We ran r2SCAN meta-GGA on Ca on Al's site next to Zr on Al's site in wurtzite AlN (P63mc) (charge 0, atom: Zr with 5 N at 2.00 to 2.82 Å, part of the defect) and found that its net Bader charge on Zr in the ground state is 2.24 e.
When the N-Sr pair (N_O–Sr_Hf) in ordered Hf0.5Zr0.5O2 (Pc) (polar orthorhombic, layer-by-layer Hf/Zr ordering on (001), defect charge -1, O site (nearest neighbors: 2 Hf at 2.12–2.24 Å, 2 Zr at 2.15–2.26 Å)) is calculated with r2SCAN meta-GGA, the net atomic charge from Bader analysis for one Zr atom 5.0 Å from the center of the defect is 2.66 e.
When substitutional zirconium on an molybdenum site in a-Mo2C (site-averaged) is calculated with r2SCAN meta-GGA (remark: a learned potential made the glass), the net Bader charge of Zr is 1.42 e, the Bader atomic volume of Zr is 12.5 Å³, the Zr magnetic moment is 0 Bohr magnetons and the nearest-neighbour distance from Zr is 2.28 Å.
We ran r²SCAN on r²SCAN+rVV10 geometries on a surface Zr atom (bonded to 6 O; 1.3 Å below the adsorbate-free surface's top heavy atom) beside the adsorbed product of the step O-H* + (O)2Zr(NMe2)2* → (O)3Zr(NMe2)* + HNMe2 (earlier: Zr(NMe2)4 binds at O-H and loses NMe2 as HNMe2, then the grafted group loses NMe2 as HNMe2 to another O-H) on ZrO2(-111) (monoclinic, hydroxylated, bridging OH at 4.5 nm⁻²) (surface coverage 0.75 nm⁻²) (remark: the product may have lower forms; less sure, as electrons probably drifted into a level that the hole pulls down) and found that its net Bader charge of the core-ionized zirconium atom, core-hole charge included is 2.67 e.